Calculations on trigonal Hf2ZrW3N6 (space group No. 143) with LDA (remark: doubtful: it includes the strain energy of another functional's geometry) yield an energy of mixing from HfWN2 and ZrWN2 in the P-6 structure of 3.613 meV/atom.